Computed values

* (010) Ca3Ni3Zn surface (space group #63): RPBE (remark: relaxed again to a volume 9% larger than its try's) DFT (RPBE) adsorption energy for O* -1.29 eV